DFT results

r²SCAN predicts that Ca₄Ag₃RbF₁₂ in Im-3 has a calculated minimum direct band gap of 2.94 eV.
HSE predicts that GaTlLi₂O₄ in I-42m has a calculated minimum direct band gap of 2.59 eV, a calculated band-gap energy (incl. SOC) of 2.60 eV and a calculated E_g^dir (with SOC) of 2.60 eV.
HSE gives AgNdSrSe₂S in Cmcm (remark: 4f levels left out) a calculated minimum direct band gap of 2.51 eV.
HSE gives KMgRuCl6 in P312 a calculated minimum direct band gap of 2.18 eV.
r2SCAN+U predicts that PuUTl₂Br₈ in P2/m has a calculated minimum direct band gap of 0.61 eV and a calculated band-gap energy (incl. SOC) of 0.63 eV.
r²SCAN gives CsTl₃Se₂O₆ in P-3 a calculated minimum direct band gap of 3.44 eV and a calculated band-gap energy (incl. SOC) of 2.86 eV.
HSE predicts that WBiYO₆ in P-31c has a calculated minimum direct band gap of 3.29 eV, a calculated band-gap energy (incl. SOC) of 2.31 eV and a calculated E_g^dir (with SOC) of 2.81 eV. Measurements on WBiYO6 (phase not stated) find a band gap of 2.71 eV.
HSE gives C13H9BF2N2O in Cc a calculated minimum direct band gap of 2.34 eV and a calculated band-gap energy (incl. SOC) of 2.34 eV.